DFT results

[r²SCAN] Ir2 K2 Se3 Te1 (Cm, no. 8): formation enthalpy = -0.72 eV per atom
[r²SCAN] Cd3 La3 Pt4 Zn1 (Cm, no. 8): formation enthalpy = -0.89 eV per atom